Calculated properties

1. a Ga dangling bond (backed by three N) with added Cl near the interface of SiO2 on the polar faces of GaN, 0.6 Å into the GaN from interface 1, the Ga face, (0001), of GaN against SiO2: TASK (remark: one site in one model; one charge is only metastable; a lower structure may be missing; the passivant doesn't stay bonded at the defect; the defect moves or rebonds away from this site; its depth differs with its charge; the same calculation in HSE06 missed its lab check) transition level above valence band of GaN (-1/-2) 3.91 eV
2. ruthenium(0001) carrying a quarter monolayer of oxygen in hcp hollows, (2×2), band of the bend of CH bonded to two C and Pt (the 2nd highest in wavenumber of 5 such; one mode per cell) at the reacting site after the step Pt(MeCp)Me3 → C9H15Pt* + H* (Pt(MeCp)Me3 dissociates at a C-H bond of the ring's methyl), 1.0 nm² surface cell: r2SCAN+rVV10 (remark: not checked against measurements; the product may have lower forms) infrared intensity (per cell, field normal to the surface) 0.0 km/mol
3. orthorhombic HfO2 (hafnium oxide) in Pca21, N substituting for O paired with Si substituting for Hf (N_O–Si_Hf), charge 0, spin 1/2, on the O site with 3 Hf at a mean 2.10 Å, about C1 symmetry, nucleus: Hf with 6 O at 2.11 to 2.29 Å and 1 N at 2.29 Å, 2.29 Å from the atom with the most spin: PBEsol on HSE06 geometries (remark: this charge is never the stable one; the electron may be partly the host's own) net spin on the atom (in its Voronoi cell) -0.006 electrons
4. Si (silicon), N substitutional paired with O at an interstitial site (N_Si–O_i), M_tot = 1 μ_B at q = 0, M_tot = 0 μ_B at q = -1: HSE06 + one-dimensional multiphonon theory (remark: from an extrapolated curve; other routes probably dominate; such values missed their lab check badly, and real capture can be far faster) direct multiphonon capture cross-section at 300 K (hole capture at charge -1) 1.8e-18 cm², direct multiphonon capture cross-section at 150 K (hole capture at charge -1) 2.6e-20 cm², direct multiphonon capture cross-section at 450 K (hole capture at charge -1) 2e-17 cm², direct multiphonon capture coefficient at 300 K (hole capture at charge -1) 2.7e-11 cm³/s, activation energy of the capture cross-section near 300 K (hole capture at charge -1) 0.16 eV
5. 2H-stacked MoTe2 (P63/mmc) in which antimony substitutes for 1% of the tellurium atoms (impurity density 2.6×10²⁰ cm⁻³), layered crystal in bulk form, neutral dopant superlattice, r2SCAN+rVV10 cell parameters of the undoped host, SOC excluded: TASK on r2SCAN+rVV10 geometries (remark: not checked against measurements) energy of the conduction valley at K relative to the band edge (undoped host) 0.026 eV, change on doping in the energy of the conduction valley at K relative to the band edge 0.000 eV, depth of the valence valley at K below the valence band edge (undoped host) 0.038 eV, change on doping in the depth of the valence valley at K below the valence band edge 0.001 eV
6. Fe_Ti–V_O defect dipole at a (100) 180° ferroelectric domain wall in tetragonal BaTiO3, a, b matched to SrTiO3, Q = +1 e, positions (0.5, 0.5, 0.5) and (0, 0.5, 0.5) relative to the paraelectric parent cell, defect density 1 per 65 Å² of wall: HSE06 on r2SCAN+rVV10 geometries (remark: not checked against measurements; uncorrected for its images' field, which can attract the wall) binding energy to the wall (positive if they attract) 0.045 eV, size of its energy difference between the two domains 0.001 eV
7. amorphous ternary oxide containing indium and gallium in a mole ratio of 2 to 1, O atom (bonded to 3 In and 1 Ga; 3.25 Å from the defect) at interstitial H (charge -1; as a hydroxyl; nearest metals In at 2.6 Å, In at 2.8 Å, In at 2.8 Å, In at 2.8 Å and Ga at 2.8 Å): HSE06 on r2SCAN geometries (remark: such values missed their lab check; a learned potential made the glass; metals trap two of the electrons, and in HSE06 such forms are almost never as stable as charge +1; includes a lasting rearrangement of the glass) quadrupole coupling C_Q of ¹⁷O -2.06 MHz
8. amorphous Ru50Ti50 with one added Nb atom, seeded in the largest open-volume sites and relaxed, site-averaged: r2SCAN (remark: not checked against measurements; a learned potential made the glass) solution energy (against bulk Nb) 0.32 eV, solution energy at the easiest hop's saddle (against bulk Nb) 1.63 eV